{"formula": "H-covered 4H-SiC(0001)", "case": "reaction SiHCl(g) + H* → SiH2Cl* (insertion in a surface bond) at a surface Si atom, 0.98 nm² cell", "xc": "r²SCAN+rVV10", "Bader net atomic charge on the reacting H atom, transition state [e]": -0.77}